DFT results

| Crystal | Space group | System | Method | Remark | Result |
|---|---|---|---|---|---|
| Zr3HfO8 | I-42m, no. 121 | - | M06-SX | - | calculated electronic band gap 6.53 eV |
| Zn4Cd2S5Se | Pm, no. 6 | point defect Al_Cd (next to 3 S and 1 Se), on 1 of 4 sublattice sites | DFT (r2SCAN) | - | substitution energy E_sub 0.76 eV |
| SnNbTi2 | Cmcm, no. 63 | (001) slab, film thickness 9.4 Å | vdW-DF3-opt2 | - | vacuum work function 4.54 eV |
| Pt2YCa | P4/mmm, no. 123 | (110) slab, film thickness 7.3 Å | DFT (r2SCAN) | - | surface energy γ 1.06 J m-2 |
| BiFe2CaO6 | R3, no. 146 | - | hybrid DFT (HSE06) | - | largest on-site spin moment 3.935 μ_B |
| Ir2CoFe13 | P4/mmm, no. 123 | - | DFT (PBEsol) | - | N(E) within ~0.4 eV of E_F 0.881 states/eV per atom; spin polarization ratio near the Fermi energy 8.58 %; arithmetic mean of the Voigt and Reuss shear moduli 96.90 GPa; isotropic Young's modulus in the Voigt–Reuss–Hill (VRH) scheme 251.0 GPa; C11 293.5 GPa; C12 165.4 GPa |
| GaRh5Sc2B2 | P4/mbm, no. 127 | neutral point defect B_Ga, supercell of 40 atoms | hybrid DFT (HSE06) | - | N(E) within ~0.4 eV of E_F 0.217 states/eV per atom |
| Al3Ir | Pnma, no. 62 | (110) slab, film thickness 7.8 Å | rMS-RPBEl | - | vacuum work function 4.22 eV |
| InMg6Ba2 | C2/m, no. 12 | (100) slab, film thickness 10.6 Å | DFT (PBEsol) | - | vacuum work function 2.82 eV |
| ZnMg3Ca | P21/m, no. 11 | (010) slab, film thickness 8.5 Å | HSEsol | - | calculated electronic band gap 0.00 eV |
| Al2GaPSb2 | Cm, no. 8 | - | PET-OMAD-S+D3(BJ) (machine-learned potential) | - | Debye temperature Θ_D from the average sound velocity 302.6 K |
| SnPb6Te7 | R-3, no. 148 | point defect Cl_Te (next to 5 Pb and 1 Sn), on 1 of 14 sublattice sites | rVV10 | doubtful: the cells may differ in a second way, such as a distortion that only some of them made, so their differences needn't come from the stated change | calculated largest eigenvalue gap in the neighborhood of the Fermi level 0.606 eV |
| Ag2BeGeSe4 | I-4, no. 82 | point defect Bi_Se, on 1 of 16 sublattice sites | DFT (r2SCAN) | - | substitution energy E_sub 2.10 eV |
| HgPdLa | P-62m, no. 189 | - | DFT (PBEsol) | - | mean atomic volume 22.9 A^3/atom |
| VGe2 | I4/mmm, no. 139 | neutral point defect O_i, supercell of 27 atoms | AM05 | - | N(E) within ~0.4 eV of E_F 0.483 states/eV per atom |
| MoCoGa | F-43m | - | DFT (PBEsol) | - | E_f -0.15 eV per atom |